Calculated properties

Task: estimate the r²SCAN+rVV10 result for an I-42d CdSnP2(100)/F-43m CdS(100) junction, coincidence cell 2.
Answer: work of separation W_sep 1.47 J m⁻² and interface dipole -0.21 eV

Q: What does r²SCAN+rVV10 give for P-6m2 WN(10-12) on P4/nmm HfSiS(001) (remark: the work of separation and contact potential missed their lab checks)?
A: The ideal work of separation is 1.44 J m⁻² and the contact potential V_c is -0.09 eV.